crystal  symmetry  system  method  remark  result  measured
Zn3Sn4O7  Cmc21  (310) surface plane  DFT (r2SCAN)  -  γ_surf 0.50 J/m²  -
Cs3GaS3  C2/m  -  DFT (r2SCAN)  -  ε∞ (r2SCAN) 3.51  -
RbSn2B7N7(PF6)F4  Pc  -  hybrid DFT (HSE06)  -  calculated VBM–CBM gap 4.43 eV  -
AuSbTe4  P-3m1  wavelength: 633, thickness: 10  r2SCAN+D4, from the optical spectrum  -  Drude plasma frequency 4.30 eV  -
Zr3BeB5  P-6m2  -  DFT (r2SCAN)  -  bulk modulus B0 221 GPa  -
Ca9Pd  Cmcm  -  r2SCAN, for the best-conducting or the mean polarisation  -  energy of the first plasmon for the polarisation of highest conductivity or averaged over polarisations 4.18 eV  -
c-boron nitride  -  -  r2SCAN+rVV10  -  D_calc 3.51 g/cm3; decomposition energy ΔEd (compound minus competing phases) 22 meV atom⁻¹; cohesive energy (E_coh) 6.94 eV per atom  density 3480 kg/m³, or 3.48 g/cm³ (cubic (β)), cohesive energy 6.8 eV per atom (zincblende)
TaW2  P-3m1  -  DFT (r2SCAN)  -  D_calc 18.45 g/cm3; decomposition energy ΔEd (compound minus competing phases) 34 meV atom⁻¹; cohesive energy (E_coh) 8.05 eV per atom; N(EF) 0.40 per eV per atom  -
KGaO2  Ima2  -  r2SCAN+rVV10  -  ΔHf -2.05 eV per atom  -
Ta9As  Cmcm  -  r2SCAN+rVV10, for the best-conducting or the mean polarisation  above a zero of ε1 at 1.77 eV that is too damped to count  energy of the first plasmon for the polarisation of highest conductivity or averaged over polarisations 21.71 eV  -
TlScSe2  R-3m  -  r2SCAN+rVV10  -  bulk modulus B0 51 GPa  -
WB6O12  R-3  -  DFT (r2SCAN)  -  calculated Eg^dir 3.89 eV  -
CdZn2P2  P-3m1  -  hybrid DFT (HSE06)  -  calculated VBM–CBM gap 0.08 eV  -
CaTaN2  R-3m  start: r²SCAN  G₀W₀@r2SCAN  -  G0W0 electron lifetime at 2 eV 3.2 fs; inelastic mean free path (IMFP) of 2 eV electrons from G₀W₀ 1.7 nm; τh at 2 eV (G₀W₀) 3.4 fs; G0W0 hole inelastic mean free path at 2 eV 1.6 nm; inelastic mean free path (IMFP) of 5 eV electrons from G₀W₀ 1.2 nm  -
Ba3O2  P4/nmm  -  rev-vdW-DF2  -  magnetization M 0.00 Bohr magnetons per atom  -
CaBi2O4  R-3m  -  r2SCAN with the gap of HSE06, with independent particles  -  optical constant k of the film at 193 nm 1.09; film refractive index at 193 nm 2.23  -
yttrium(III) iodide (YI3)  R-3c  -  DFT (r2SCAN)  -  D_calc 4.61 g/cm3; decomposition energy ΔEd (compound minus competing phases) 70 meV atom⁻¹; cohesive energy (E_coh) 3.55 eV per atom  YI3 (R-3): cohesive energy 3.46 eV per atom (heats of formation); YI3 (trigonal, R-3): density 4.62 g/cm³
TiVFe4Si2  R-3m  -  DFT (r2SCAN)  -  D_calc 7.02 g/cm3; decomposition energy ΔEd (compound minus competing phases) 21 meV atom⁻¹; cohesive energy (E_coh) 5.09 eV per atom; N(EF) 0.41 per eV per atom  -
PbSe  Cmcm  -  HSE06, on the structure from rev-vdW-DF2  -  ε∞ (HSE06) 14.68  PbSe (rocksalt, Fm-3m): electronic permittivity 23 (300 K)
hafnia (HfO2)  Pmn21  -  hybrid DFT (HSE06)  -  ΔHf -3.59 eV per atom  HfO2 (monoclinic, P21/c): formation enthalpy -3.9547 eV/atom (298 K)
SrLaAlGeO6  F-43m  (210) surface plane  DFT (r2SCAN)  -  γ_surf 1.67 J/m²  -
indium monoxide (InO)  I4/mmm  -  DFT (r2SCAN)  -  BTE-calculated LTC along the a axis at 300 K using r2SCAN 25.16 W/m·K; lattice thermal conductivity along the b axis at 300 K (BTE, r2SCAN) 25.16 W/m·K; c-axis κ_lat at 300 K from first-principles Boltzmann transport (r²SCAN) 20.37 W/m·K; r2SCAN BTE mean free path Λ50 at 50% thermal conductivity accumulation at 300 K 122.0 nm; mean κ_lat at 300 K with no phonon–isotope scattering (r2SCAN phonon BTE) 23.59 W/m·K; four-phonon scattering fraction for heat-carrying modes at 300 K from the Boltzmann transport equation with r2SCAN 6.1 %  -
Sr4Ti3TaO12  Im-3m  -  DFT (r2SCAN)  -  bulk modulus B0 188 GPa  -
Cu3GaS4  I-42m  -  DFT (r2SCAN)  -  rigidity modulus 27 GPa; tensile modulus 72 GPa  -
Sc2TiB5  Cmcm  (131) surface  DFT (r2SCAN)  -  γ_surf 2.60 J/m²  -
Hf3Te2Se4  P31m  -  r2SCAN+rVV10  -  magnetization M 0.00 Bohr magnetons per atom  -
MgOs2O6  P42/mnm  temperature: 300, grain: 50  DFT (r2SCAN)  without scattering by spins  r2SCAN Boltzmann-transport lattice thermal conductivity κl along the best-conducting direction at 300 K 24.57 W/m·K; mean κ_lat at 300 K with no phonon–isotope scattering (r2SCAN phonon BTE) 23.96 W/m·K; BTE-calculated LTC along the a axis at 300 K using r2SCAN 23.17 W/m·K; lattice thermal conductivity along the b axis at 300 K (BTE, r2SCAN) 23.17 W/m·K; c-axis κ_lat at 300 K from first-principles Boltzmann transport (r²SCAN) 24.57 W/m·K  -
BP3O6N2  C2  -  DFT (r2SCAN)  -  magnetization M 0.00 Bohr magnetons per atom  -
ZnPd3O7  R-3  -  hybrid DFT (HSE06)  -  calculated Eg^dir 2.85 eV  -
TaW7  Im-3m  -  DFT (r2SCAN)  -  mean atomic volume 16.1 A^3/atom  -
SrBr2·6H2O  P321  -  r2SCAN+rVV10  -  magnetization M 0.00 Bohr magnetons per atom  -
U4MoCr  P6/mmm  -  DFT-LDA  -  D_calc 18.43 g/cm3; decomposition energy ΔEd (compound minus competing phases) 37 meV atom⁻¹; N(EF) 1.28 per eV per atom  -